gaseous ReF5, name: rhenium pentafluoride
functional: ωB97M-V without VV10//ωB97X-D3(BJ)
remark: not checked against measurements
isotropic static electronic polarizability: 6.32 Å^3

rearranged form of bare β-Ga2O3(010), recoil ejection of O from the surface, one trajectory with 8.276 eV imparted along the outward normal to the topmost atom, O, held to the surface by 2 O-Ga bonds, 1.37 nm² surface cell at 0 K
functional: r²SCAN molecular dynamics
height of the O atom above its initial position at 73.04 fs: 3.51 angstrom

slab model of the monoclinic ZrO2 (111) surface (P21/c, free-standing, 5 cation layers), surface loading of 2 H2O for every 49 Å² of each face
functional: r²SCAN on r²SCAN+rVV10 geometries
remark: not checked against measurements; sensitive to the arrangement of H
magnitude of the vacuum potential step across the slab: 0.00 eV

H-covered Si(110), reaction GeCl4(g) + H* → GeCl3* + HCl(g) (exchange with a surface group; the two bonds swap partners) at a surface Si atom, 1.25 nm² cell
functional: transition-state theory on RPBE//r²SCAN+rVV10
remark: not checked against measurements
log10 of the gas-surface reaction rate per available site (s⁻¹) at a reactant partial pressure of 1 Torr and 400 °C: -19.5
log10 of the gas-surface reaction rate per available site (s⁻¹) at a reactant partial pressure of 1 Torr and 600 °C: -14.4
log10 of the gas-surface reaction rate per available site (s⁻¹) at a reactant partial pressure of 1 Torr and 800 °C: -11.1
log10 of the gas-surface reaction rate per available site (s⁻¹) at a reactant partial pressure of 1 Torr and 1000 °C: -8.9

gaseous Mo(NMe2)3⁻, triplet, anion of: tris(dimethylamido)molybdenum
functional: B2GP-PLYP-D3(BJ)//ωB97X-D3(BJ)
remark: spin-contaminated; an electronic state is unsure
E_elec(S = 2) − E_elec(S = 1): 0.28 eV

SiO2 on Si(001) (model 2), Si atom (bonded to 1 O at 1.65 Å and 3 Si at 2.32 to 2.41 Å; 4.0 Å from the defect's centre; 2.7 Å into the Si from the interface) at a regular Si-Si bond with added H (charge -1; 1.6 Å into the Si from the interface) in a stack
functional: r²SCAN ΔSCF on HSE06 geometries
remark: atoms' shifts narrowly missed their lab check; one small model of the interface; the frozen core made Si's shifts 12% too large in test molecules
Si 2p XPS chemical shift from the mean binding energy inside the defect-free silicon: 0.40 eV

amorphous multicomponent oxide with In, Ga and Zn cations in a mole ratio of 1:3:2, Ga atom (bonded to 4 O; 3.74 Å from the defect) at an O vacancy holding one H (charge +1; as H on metal; the missing O was bonded to 2 Ga and 1 Zn; nearest metals Ga at 2.0 Å, Ga at 2.0 Å, Zn at 2.9 Å, Ga at 3.2 Å and Ga at 3.3 Å)
functional: r²SCAN
remark: such values missed their lab check; a learned potential made the glass
⁷¹Ga quadrupole coupling constant (C_Q): -8.1 MHz
quadrupole asymmetry parameter η: 0.21

one H atom captured in an O vacancy in a-InGaZnO_x (In:Ga:Zn = 2:1:3), n-type limit (E_F at the CBM), references ½O2 and ½H2
functional: HSE06 (relaxed in HSE06)
remark: a learned potential made the glass; not checked against measurements; some of its traps are shallow in r2SCAN, and may ionise in a larger cell
std. dev. of formation energy over sites, q = -1: 0.57 eV

gaseous BiPh, name: phenylbismuth
functional: ωB97X-D3(BJ)
Hirshfeld charge on Bi: 0.17 e
Hirshfeld charge on the phenyl ligand: -0.16 e
Hirshfeld N_α − N_β for the Bi atom: 1.84
Hirshfeld spin population on the phenyl ligand: 0.16

Mo(CO)6* → Mo(CO)5* + CO* on NH-precovered Mo(110) (4.6 NH/nm²), surface cell area 1.75 nm²
functional: rev-vdW-DF2
remark: this method missed its lab check on clean surfaces' barriers; no saddle, as the path falls straight to the products
barrier along the proposed path, relative to the adsorbed reactant: 0.21 eV
apparent barrier along the proposed path, referenced to the gas-phase reactant: -4.34 eV

cleavage of the Re(OH)2–OH bond in gas-phase Re(OH)3
functional: ωB97M-V//ωB97X-D3(BJ)
remark: not checked against measurements; includes a large, rough spin-orbit shift; a ground state's spin is unsure
energy required to break the bond at T = 0 K: 3.97 eV

bare, unpassivated (100) TiN, surface Ti atom (bonded to 5 N, and to I of the adsorbate; 0.1 Å below the adsorbate-free surface's top heavy atom) beside intact adsorbed EtI, adsorbate coverage of 0.86 per nm²
functional: r²SCAN+rVV10
shortest Ti–N bond length: 2.04 angstrom
maximum Ti–N bond length: 2.13 angstrom
interatomic distance of the Ti-I bond (substrate to adsorbate): 3.07 angstrom